Simulation summary

TlCd2SbTe4 (R-3m) by r2SCAN+rVV10 -> calculated density 6.38 g/cm^3, E_coh 2.56 eV per atom
LuNiAl2 (Cmcm) by r²SCAN -> calculated density 7.14 g/cm^3, energy above the lowest-energy combination of other phases -42 meV/atom, E_coh 4.72 eV per atom, DOS at EF 0.38 per eV per atom
Er2Yb2Mg3 (I4/mmm) by PBE -> calculated density 6.23 g/cm^3, energy above the lowest-energy combination of other phases 22 meV/atom, DOS at EF 1.35 per eV per atom
BaYCuS3 (Cmcm) by PBE -> calculated density 4.58 g/cm^3, energy above the lowest-energy combination of other phases -71 meV/atom, E_coh 4.87 eV per atom